First-principles data

formula; system; theory; remark; result
H/InP(110) with 5.4 H atoms nm⁻² adsorbed on the originally clean surface; reaction 1/2 H2(g) → H(surface), surface area of 1.47 nm² per cell; r²SCAN+rVV10; this method missed its lab check on metals; "integral reaction energy at this coverage, averaged from zero coverage -0.21 eV; average ΔE of reaction over the coverage range from 4.1 per nm² to the present coverage -0.21 eV"
electron-attachment-induced cleavage of vapor-phase CH₂FCl into neutral CH₂F and the atomic chlorine anion; -; PBE0-D3(BJ)//ωB97X-D3(BJ); not checked against measurements; thermochemical threshold at 0 K 0.04 eV
MoBr₄(a) + AlH₂(a) → AlH₂Br(a) + MoBr₃(a) on a Mo(110) surface; -; harmonic transition-state theory on r²SCAN+rVV10//rev-vdW-DF2; "the same calculation in rev-vdW-DF2 missed its lab check on barriers; the barrier may be far too high, as the path may not begin at the reactant's lowest pose; only an estimate, as no saddle converged; a reactant or product has no intact minimum"; "log₁₀(k1/s⁻¹), forward step, per site with θ = 1 for each adsorbed reactant, T = 200 °C 8.3; log₁₀(k1/s⁻¹), forward step, per site with θ = 1 for each adsorbed reactant, T = 300 °C 9.0; log₁₀(k1/s⁻¹), forward step, per site with θ = 1 for each adsorbed reactant, T = 400 °C 9.5"
(101) surface of α-cristobalite SiO₂ bearing 2.4 trimethylsiloxy and 2.4 OH groups per square nanometer; "surface Si atom (bonded to O and 2 C, and to O of the adsorbate; 1.2 Å below the adsorbate-free surface's top heavy atom) beside reacted O2 (turned into CH3O2 (with CH3 from the slab, on Si)), θ = 0.61 nm⁻²"; PBEsol ΔSCF on r²SCAN+rVV10 geometries; "its lab check passed, but had no case like this; one of several forms of this termination; other products may be lower"; "Si 2p3/2 core-level binding energy (CLBE, from the surface's pre-adsorption vacuum level, aligned to one measured peak) 106.52 eV; Si 2p3/2 chemical shift referenced to the substrate's own Si 2p3/2 line -1.06 eV"
substitutional Ir on the Cu site in amorphous Cu₅₀Ta₅₀; sample mean, one value per site; PBEsol on r²SCAN geometries; "the same calculation in r2SCAN missed its lab check; a learned potential made the glass; only 2 sites gave a value; sites were chosen for an easy hop of the host's atom"; relative activation energy for vacancy hopping vs Cu (barrier difference less binding) 0.11 eV
gas-phase formation of In(CH₃)₂Cl and CH₄ from In(CH₃)₃ and HCl by protonolysis; -; PBE0-D3(BJ)//ωB97X-D3(BJ); the same calculation in ωB97M-V missed its lab check on activation energies; activation enthalpy at 298 K relative to the separated reactants on the singlet surface -2.7 kJ mol⁻¹
bare (0001) face of ruthenium; "MoCl5 adsorbed on a full inhibitor layer of aniline (bound by aniline → C6H6N* + ½ H2; 1.9 per nm²), less one molecule per cell,, A = 1.57 nm² per cell"; rev-vdW-DF2//r²SCAN+rVV10; not checked against measurements; molecular adsorption energy (negative if bound) -5.45 eV
the gas-phase dissociative electron attachment e⁻ + ZnH(OSiMe3) → ZnH⁻ + OSiMe3; -; PBE0-D3(BJ)//ωB97X-D3(BJ); not checked against measurements; thermochemical threshold at 0 K 3.62 eV